formula & space group & case & method & remark & result \\
\hline
Ag(111)-supported Cu6 cluster & - & lowest form found, unreacted with the surface & RPBE & the same calculation in r2SCAN+rVV10 missed its lab check & cluster binding energy per atom vs. separated adatoms on the surface (positive = bound) 0.39 eV; single-atom removal energy, referenced to an isolated adatom on the surface 0.54 eV; E/atom above the bulk metal 0.70 eV; binding energy per atom relative to free atoms (positive = bound) 2.33 eV; fragmentation energy, N → 4 + 2 atoms, both fragments adsorbed 0.89 eV; fragmentation energy, N → 3 + 3 atoms, both fragments adsorbed 0.99 eV \\
HfN & Fm$\bar{3}$m & migration of the tungsten interstitial & r²SCAN & - & QTAIM (Bader) net atomic charge of W at the saddle point 0.06 e; local magnetic moment on W in the transition state 0.0 μ_B; transition-state relaxation volume 29.4 Å³; nearest tungsten-nitrogen distance at the transition state 2.07 Å; nearest tungsten-hafnium distance at the transition state 2.31 Å \\